DFT results

## the gas-phase dissociation GeH3Me⁺ (in loosely held pieces) → GeH2Me⁺ + H
ωB97M-V//ωB97X-D3(BJ) results
remark: not checked against measurements
0 K dissociation energy: 1.18 eV

## gas-phase ligand exchange WH2Cp2 + AlCl3 → WHCp2Cl + AlHCl2
transition-state theory with Eckart tunneling on PBE0-D3(BJ)//ωB97X-D3(BJ) results
remark: not checked against measurements; the pair may be trapped as a complex
common logarithm of the high-pressure limiting rate coefficient in cm³ molecule⁻¹ s⁻¹ at 100 °C: -20.4
common logarithm of the high-pressure limiting rate coefficient in cm³ molecule⁻¹ s⁻¹ at 200 °C: -19.0
common logarithm of the high-pressure limiting rate coefficient in cm³ molecule⁻¹ s⁻¹ at 300 °C: -18.3
common logarithm of the high-pressure limiting rate coefficient in cm³ molecule⁻¹ s⁻¹ at 400 °C: -17.9

## amorphous In-Ga-Zn oxide (In:Ga:Zn = 3:1:2), In atom (bonded to 6 O at 2.06 to 2.53 Å), defect-free, quenched sample 6
r2SCAN with semicore states results
remark: such values missed their lab check, which had only other elements; a learned potential made the glass
¹¹⁵In C_Q: -124 MHz

## freestanding (110)-oriented monoclinic ZrO2 (P21/c) thin film with a thickness of 8 cation layers, O → 2 Cl substitution, 1 per 39 Å² on each side
r2SCAN+rVV10 results
remark: the same calculation in HSE06 missed its lab check; the k-mesh can miss a band edge
ionisation energy I from bulk Ev (mean of top and bottom faces): 8.80 eV

## Si(111) with one Br bonded to every outermost Si atom, etch step (*Si)3SiBr + Br(g) → (*Si)2SiBr2 + *Si• (Br• breaking the Si-Si back bond), surface unit cell of 1.15 nm²
RPBE//r2SCAN+rVV10 results
remark: r2SCAN+rVV10 missed its lab check on barriers; a higher saddle may lie on the way; a lower path may exist; its electronic state is in doubt; semilocal DFT tends to lower or remove radicals' barriers; the saddle covers only part of the step; without the halogen atom's spin-orbit coupling
saddle-point energy relative to the separated reactants: 2.43 eV

## gaseous RhClBr2, name: dibromochlororhodium
ωB97X-D3(BJ) results
remark: a ground state's spin is unsure
stockholder (Hirshfeld) charge on Rh: 0.40 e
stockholder (Hirshfeld) charge on Cl: -0.17 e
q_Hirshfeld per Br atom: -0.12 e

## HF attack on a Ga(OH)2(H2O)-PH2 cluster representing GaP with Ga–P bond rupture in aqueous medium, 1 M etchant, 4 extra explicit solvent waters, competing path to the lowest found, bond from metal to incoming group forms first
PBE0-D3(BJ)/SMD//B3LYP-D4 results
remark: this method missed its lab check; the metal has fewer neighbors than in many solids, so may react far more easily than its film; the metal may hold too few waters; ωB97M-V's barriers on metals are below measured ones
largest free energy barrier at 25 °C measured from the reactants or any preceding minimum: 64.6 kJ/mol

## gas-phase dissociative electron attachment e⁻ + ScHEt2 → ScHEt⁻ + C2H5
PBE0-D3(BJ)//ωB97X-D3(BJ) results
remark: not checked against measurements
minimum energy thermochemically required for the reaction at 0 K: 2.07 eV

## β-phase Ga2O3 (C2/m) at a doping level of 3.2×10²¹ cm⁻³ (Ta substituting for 8.33% of the Ga atoms), periodically repeated neutral dopants, site with 6 O neighbors, r2SCAN lattice constants of the pristine host, no SOC
HSE06 on r2SCAN geometries results
remark: not checked against measurements; dopant states pin the Fermi level, so the carrier count is an estimate
computed mean energy of the majority-spin Ta d level in the gap (above the valence band edge): 4.05 eV
computed bottom of the majority-spin Ta d level in the gap (above the valence band edge): 3.78 eV
computed top of the majority-spin Ta d level in the gap (above the valence band edge): 4.34 eV
filling of the majority-spin Ta d level in the gap: 100 %
share on Ta of the majority-spin Ta d level in the gap: 77 %

## unsupported (100) nanosheet of 8 cation layers taken from cubic rock-salt MgO (Fm-3m), (2×2) surface cell of 35 Å², 2 HCl adsorbed per side
r2SCAN+rVV10 results
remark: not checked against measurements; sensitive to the arrangement of H; the k-mesh can miss a band edge
bulk-based electron affinity of the surface with the higher vacuum level: 3.99 eV
electron affinity (EA) based on the bulk conduction band edge, on the side where the vacuum level is lower: 2.35 eV

## fluorinated m-ZrO2(-111) with 18.0 F/nm², reaction Zr* + 4 F* + 2 pyridine(g) → Zr vacancy + ZrF4(py)2(g) (py = pyridine) at a top Zr atom (originally bonded to already come out onto the surface, 6.4 Å from its site, and has 6 F), rebuilt surface, 1.33 nm² simulation cell
RPBE//r2SCAN+rVV10 results
remark: not checked against measurements; the surface has many rebuilt forms, and lower ones may exist; the surface is metastable, as it has a lower form
overall ΔE per removed atom: -0.18 eV

## hydroxylated α-cristobalite SiO2(101) with 4.9 single silanols per nm², etch step (*CH2)(*O)2SiF + HCl(g) → (*O)2SiClF + *CH3 (HCl breaking the Si-C back bond; CH2 in place of one of the site's O neighbours), surface unit cell of 1.63 nm²
transition-state theory on ωB97M-V//r2SCAN+rVV10 results
remark: r2SCAN+rVV10 missed its lab check on barriers
log10 of the gas-surface reaction rate per open site in s⁻¹ at 1 Torr and 25 °C, gas phase as the initial state: -32.7
log10 of the gas-surface reaction rate per open site in s⁻¹ at 1 Torr and 250 °C, gas phase as the initial state: -17.6
log10 of the gas-surface reaction rate per open site in s⁻¹ at 1 Torr and 600 °C, gas phase as the initial state: -9.4
common logarithm of the elementary-step rate constant in s⁻¹ at 25 °C, referenced to the adsorbed state: -29.6
common logarithm of the elementary-step rate constant in s⁻¹ at 250 °C, referenced to the adsorbed state: -11.6
common logarithm of the elementary-step rate constant in s⁻¹ at 600 °C, referenced to the adsorbed state: -2.1

## the reaction cyclo[CH(SiI)CHCHCHCH]* → cyclo[CH(Si)CHCHCHCH]* + I* on Si-terminated Mo3Si(110)
rev-vdW-DF2 results
remark: not checked against measurements
ΔrE for separately adsorbed species: 0.10 eV

## atomic Cl adsorbed on Rh(111) precovered with 7.0 Cl per nm², 1.01 nm² cell
rev-vdW-DF2 results
shortest Cl–Rh bond length between adsorbate and surface: 2.38 Å

## gaseous Zn(OMe)2⁻, doublet, anion of: dimethoxozinc
ωB97X-D3(BJ) results
zero-point vibrational energy: 2.185 eV

## a vacancy of Se beside a vacancy of Se in the same plane in free-standing monolayer 1T-PtSe2
rev-vdW-DF2 results
remark: such values missed their lab check
E(-/2-) - E_VBM: 2.09 eV
E_CBM - E(-/2-): -0.79 eV
vacuum-aligned ε(-1/-2): -3.77 eV

## gas-phase reaction cyclo[C(CH2CH3)(SiCl3)CHCHCHCH] → cyclo[C(SiCl3)CHCHCHCH] + C2H5
a collision-limit estimate on PBE0-D3(BJ) with Lindemann falloff results
remark: not checked against measurements
upper-limit log10 k (k in s⁻¹) at 300 °C with 100 Pa of N2 as bath gas: -4.6

## gas-phase reaction Si(OCH3)3(CH2CH2CH3) + Si(NH2)4 → Si(NH2)3(NHSi(OCH3)2(CH2CH2CH3)) + CH3OH, second reactant: a molecular model of an amino group; surface modeled: silicon nitride
r2SCAN-D4//ωB97X-D3(BJ) results
remark: not checked against measurements
298 K reaction enthalpy: 32.0 kJ/mol

## an O vacancy holding one H in amorphous Ga-Zn oxide (Ga:Zn = 1:5), charge +1, with H bonded to Zn at 1.68 Å, Zn at 1.90 Å, Zn at 2.09 Å, and 2.65 Å from the nearest O
DFT-r2SCAN results
remark: a learned potential made the glass; this method's wavenumbers just missed their lab check
harmonic ν_max of H: 1400 cm-1
q_Bader(H): -0.47 e

## (0001) surface of β-Si3N4 carrying 6.0 fluorine atoms and 6.0 NH groups per nm², following HF adsorption to a coverage of 1.3 nm⁻², removal of one surface atom as SiF4(g), surface unit cell of 1.50 nm²
r2SCAN+rVV10 results
remark: not checked against measurements; a rebuilt layer, which a real surface needn't reach; an upper bound
ΔE_rem (minimum over sites found, any ligands supplied by the surface): 4.55 eV

## cubic Mo3Al in No. 223, point defect Al_i
LAK + defect scattering theory results
remark: not checked against measurements; a host atom left its site as it relaxed; another form may be the real one
dilute-limit defect resistivity per at.%: 51.3 μΩ cm per at.%

## Y-substituted polar orthorhombic Hf0.5Zr0.5O2 with Y on 6.25% of cation sites and 1.56% of the O sites vacant to compensate it, ε = -2% (biaxial), (111) film, Hf15Zr15Y2O63 SQS supercell, uniform P reversal along the tetragonal-mediated path
DFT (LDA) results
remark: not checked against measurements
ferroelectric switching barrier: 38.0 meV per formula unit
relative energy of the reversed state (initial state = 0, dopants not redistributed): 18.1 meV per formula unit
half of the polarisation reversal 2P_s along the c-axis: 53.7 μC/cm2

## HBr attack on a Ge(OH)3-OGe(OH)3 cluster representing GeO2 with Ge–O bond rupture in aqueous medium, explicit solvation by 3 extra waters, 1 molar etchant in preassociated form, associative channel
ωB97M-V/C-PCM//B3LYP-D4 results
remark: this method missed its lab check; the change with temperature is unreliable
base-10 logarithm of the per-bond Eyring rate in s⁻¹ at 80 °C and a pre-associated etchant concentration of 1 mol L⁻¹: 5.9

## gaseous RuF(OH)⁺, quartet, cation of: fluoro(hydroxo)ruthenium
ωB97X-D3(BJ) results
remark: a ground state's spin is unsure
zero-point vibrational energy: 0.394 eV